First-principles data

[PBEsol] LaO₆V₂Y [P4/mmm]: DOS within ~0.2 eV of EF = 0.666 states/eV per atom, DOS spin polarization near EF = 47.40 %, maximum spin magnetic moment on a single atom = 0.966 μB
[PBE] SiSn [Fm3̄m] (remark: doubtful: the k-mesh, or the interpolation on it, may be too coarse): DOS within ~0.2 eV of EF = 0.527 states/eV per atom, average vF = 12.75 10⁵ m/s
[PBE] AlTb₃ [Pm3̄m], uniaxial [111] strain of +2%, laterally clamped: DOS within ~0.2 eV of EF = 4.279 states/eV per atom, average vF = 0.757 10⁵ m/s, DOS spin polarization near EF = -72.73 %, maximum spin magnetic moment on a single atom = 5.737 μB, strain energy = 2.855 meV/atom, σ (uniaxial, tension positive) = 1.653 GPa
[revPBE] GeSiSn [P3m1], -1.2% uniaxial deformation along [0001]: DOS within ~0.2 eV of EF = 0.032 states/eV per atom
[LDA] ReS₃TaTe [P3m1]: DOS within ~0.2 eV of EF = 0.944 states/eV per atom
[WC] magnesium germanium nitride (MgGeN₂) [P6̄m2] (remark: doubtful): DOS within ~0.2 eV of EF = 0.096 states/eV per atom
[WC] SrZn₅ [P6/mmm], same cell size and shape as CaZn₅: DOS within ~0.2 eV of EF = 0.331 states/eV per atom
[optB88-vdW] Re₂ScTaV₂ [Imm2], strained +2.25% in shear between [001] and [010]: DOS within ~0.2 eV of EF = 0.485 states/eV per atom, strain energy = 2.104 meV/atom, τ_shear = 1.840 GPa